With r2SCAN, we obtain for interstitial C next to interstitial H in diamond cubic Si (Fd-3m) (charge 0, C1 symmetry, atom: the defect's C, with 1 H and 3 Si as neighbours) a largest eigenvalue of the on-site force-constant matrix (all other atoms held fixed) of 35.5 eV/Å², an on-site IFC (intermediate axis, other atoms fixed) of 25.9 eV/Å² and an on-site IFC (softest axis, other atoms fixed) of 19.2 eV/Å².

With r2SCAN, we obtain for F on O's site next to N on O's site in alpha-Al2O3 (R-3c) (charge 0, C1 symmetry, atom: the defect's N, with 4 Al as neighbours) a largest eigenvalue of the on-site force-constant matrix (all other atoms held fixed) of 37.3 eV/Å², an on-site IFC (intermediate axis, other atoms fixed) of 28.2 eV/Å² and an on-site IFC (softest axis, other atoms fixed) of 17.6 eV/Å².

Calculations on a phosphorus–fluorine defect pair (P_{C}–F_{C}) in 4H-carborundum (4H polytype, charge 0, C1 symmetry, atom: the defect's F, with 1 Si as neighbours) with r2SCAN (remark: the structure may be metastable in r2SCAN) yield a largest eigenvalue of the on-site force-constant matrix (all other atoms held fixed) of 36.2 eV/Å², an on-site IFC (intermediate axis, other atoms fixed) of 3.10 eV/Å² and an on-site IFC (softest axis, other atoms fixed) of 2.24 eV/Å².

Calculations on a carbon–arsenic defect pair (C_{As}–As_{Ga}) in zinc-blende gallium monoarsenide (F-43m) (charge -1, C3v symmetry, atom: the defect's C, with 3 Ga and 1 As as neighbours) with r2SCAN (remark: the cell may be too small) yield a largest eigenvalue of the on-site force-constant matrix (all other atoms held fixed) of 12.1 eV/Å², an on-site IFC (intermediate axis, other atoms fixed) of 12.1 eV/Å² and an on-site IFC (softest axis, other atoms fixed) of 8.39 eV/Å².

With r2SCAN, we obtain for a lutetium–carbon defect pair (Lu_{Hf}–C_{O}) in m-hafnium(IV) oxide (charge +2, at a 3-fold site of O, C1 symmetry, atom: the defect's C, with 2 O, 2 Hf and 1 Lu as neighbours) a largest eigenvalue of the on-site force-constant matrix (all other atoms held fixed) of 34.1 eV/Å², an on-site IFC (intermediate axis, other atoms fixed) of 24.1 eV/Å² and an on-site IFC (softest axis, other atoms fixed) of 9.84 eV/Å².

Calculations on an oxygen–hydrogen defect pair (O_{i}–H_{i}) in monoclinic zirconium(IV) oxide (P2_1/c) (charge -1, C1 symmetry, atom: the defect's H, with 1 O and 2 Zr as neighbours) with r2SCAN yield a largest eigenvalue of the on-site force-constant matrix (all other atoms held fixed) of 46.6 eV/Å², an on-site IFC (intermediate axis, other atoms fixed) of 3.55 eV/Å², an on-site IFC (softest axis, other atoms fixed) of 2.30 eV/Å² and a harmonic zero-point energy difference (H minus D) of 94 meV.

With r2SCAN, we obtain for a hydrogen–vacancy defect pair (H_{i}–V_{O}) in hafnium zirconate (Pc) (polar orthorhombic phase, Hf and Zr in alternate (001) planes, charge +1, at a 3-fold site of O, C1 symmetry, atom: the defect's H, with 2 Hf, 1 Zr and 2 O as neighbours) (remark: the H fills the vacancy; the structure may be metastable in r2SCAN) a largest eigenvalue of the on-site force-constant matrix (all other atoms held fixed) of 6.08 eV/Å², an on-site IFC (intermediate axis, other atoms fixed) of 3.31 eV/Å², an on-site IFC (softest axis, other atoms fixed) of 2.24 eV/Å² and a harmonic zero-point energy difference (H minus D) of 54 meV.

Calculations on interstitial H in 2H-MoS2 (P63/mmc) (2H polytype, at the measured lattice, charge 0, Cs symmetry, atom: the defect's H, with 1 S as neighbours) with r2SCAN yield a largest eigenvalue of the on-site force-constant matrix (all other atoms held fixed) of 15.8 eV/Å², an on-site IFC (intermediate axis, other atoms fixed) of 1.40 eV/Å², an on-site IFC (softest axis, other atoms fixed) of 1.01 eV/Å² and a harmonic zero-point energy difference (H minus D) of 57 meV.

With r2SCAN, we obtain for a hydrogen–fluorine defect pair (H_{i}–F_{O}) in quartz (silicon(IV) oxide) (P3_221) (charge 0, C1 symmetry, atom: the defect's F, with 1 Si as neighbours) a largest eigenvalue of the on-site force-constant matrix (all other atoms held fixed) of 35.4 eV/Å², an on-site IFC (intermediate axis, other atoms fixed) of 4.10 eV/Å² and an on-site IFC (softest axis, other atoms fixed) of 3.64 eV/Å².

With r2SCAN, we obtain for an oxygen–carbon defect pair (O_{N}–C_{Si}) in β-trisilicon tetranitride (P6_3/m) (charge 0, Cs symmetry, atom: the defect's O, with 2 Si as neighbours) a largest eigenvalue of the on-site force-constant matrix (all other atoms held fixed) of 46.5 eV/Å², an on-site IFC (intermediate axis, other atoms fixed) of 16.4 eV/Å² and an on-site IFC (softest axis, other atoms fixed) of 7.61 eV/Å².

With r2SCAN, we obtain for a hydrogen–sodium defect pair (H_{i}–Na_{Zn}) in wurtzite zinc monoxide (charge 0, Cs symmetry, atom: the defect's H, with 1 O as neighbours) a largest eigenvalue of the on-site force-constant matrix (all other atoms held fixed) of 44.7 eV/Å², an on-site IFC (intermediate axis, other atoms fixed) of 2.80 eV/Å², an on-site IFC (softest axis, other atoms fixed) of 2.49 eV/Å² and a harmonic zero-point energy difference (H minus D) of 91 meV.

With r2SCAN, we obtain for a hydrogen–nitrogen defect pair (H_{i}–N_{O}) in indium gallium zinc oxide (P2/m) (Ga and Zn ordered in rows, charge 0, Cs symmetry, atom: the defect's N, with 1 H, 2 Ga and 1 Zn as neighbours) a largest eigenvalue of the on-site force-constant matrix (all other atoms held fixed) of 46.1 eV/Å², an on-site IFC (intermediate axis, other atoms fixed) of 23.0 eV/Å² and an on-site IFC (softest axis, other atoms fixed) of 17.2 eV/Å².

Calculations on an oxygen–nitrogen defect pair (O_{C}–N_{C}) in diamond (carbon) (charge +1, C3v symmetry, atom: the defect's O, with 3 C as neighbours) with r2SCAN yield a largest eigenvalue of the on-site force-constant matrix (all other atoms held fixed) of 30.9 eV/Å², an on-site IFC (intermediate axis, other atoms fixed) of 29.5 eV/Å² and an on-site IFC (softest axis, other atoms fixed) of 25.4 eV/Å².

With r2SCAN, we obtain for carbon at the phosphorus position (C_{P}) in zinc-blende indium monophosphide (charge -1, Td symmetry, atom: the defect's C, with 4 In as neighbours) a largest eigenvalue of the on-site force-constant matrix (all other atoms held fixed) of 11.7 eV/Å², an on-site IFC (intermediate axis, other atoms fixed) of 11.7 eV/Å² and an on-site IFC (softest axis, other atoms fixed) of 11.7 eV/Å².

Calculations on a nitrogen–nitrogen defect pair (N_{O}–N_{O}) in disilicon dinitride oxide (Cmc2_1) (charge +2, C1 but nearly Cs symmetry, atom: one of the defect's two N, with 1 N and 2 Si as neighbours) with r2SCAN yield a largest eigenvalue of the on-site force-constant matrix (all other atoms held fixed) of 54.3 eV/Å², an on-site IFC (intermediate axis, other atoms fixed) of 25.0 eV/Å² and an on-site IFC (softest axis, other atoms fixed) of 11.7 eV/Å².

With r2SCAN, we obtain for a tin–lithium defect pair (Sn_{Ga}–Li_{Ga}) in wurtzite gallium mononitride (P6_3mc) (charge 0, C1 symmetry, atom: the defect's Li, with 4 N as neighbours) a largest eigenvalue of the on-site force-constant matrix (all other atoms held fixed) of 6.33 eV/Å², an on-site IFC (intermediate axis, other atoms fixed) of 5.86 eV/Å² and an on-site IFC (softest axis, other atoms fixed) of 3.40 eV/Å².